At the r²SCAN+rVV10 level, Sn(110) [I4₁/amd] on a LiF(100) [Fm3̄m] substrate shows a shortest distance across of 3.36 Å and an interface dipole of 0.320 eV.

At the r²SCAN+rVV10 level, LaMg(110) [Pm3̄m] on a GaP(110) [F4̄3m] substrate (remark: this method failed a lab check: work of separation) shows a work of separation of 2.30 J/m².

At the r²SCAN+rVV10 level, NdN(100) [Fm3̄m] on a CuGaS₂(110) [I4̄2d] substrate shows a work of separation of 1.13 J/m², a shortest distance across of 1.96 Å and an interface dipole of -2.60 eV.

At the r²SCAN+rVV10 level, MoTe₂(0001) [P6₃/mmc] on a CsPbBr₃(100) [Pm3̄m] substrate shows a work of separation of 0.303 J/m², a shortest distance across of 3.64 Å and an interface dipole of -0.163 eV.

At the r²SCAN+rVV10 level, I4/mcm Zr2Si(001) on Fm-3m Cu(111), fit 2 shows a work of separation of 3.47 J/m², a shortest distance across of 2.57 Å and a contact potential of -0.705 eV.

At the r²SCAN+rVV10 with HSE06 band edges level, the ScAl₃N₄(010) [Cm] [wurtzite (11-20)]/ZnO(112̄0) [P6₃mc] interface shows a valence offset (film less substrate) of 0.278 eV and a conduction offset (film less substrate) of 2.80 eV.

At the r²SCAN+rVV10 level, MoP(101̄0) [P6̄m2] on a BaHBr(001) [P4/nmm] substrate (remark: this method failed a lab check: work of separation) shows a work of separation of 0.308 J/m².

According to r²SCAN+rVV10, F-43m GaAs(110) on Fd-3m Si(100), fit 2 has a shortest distance across of 2.32 Å.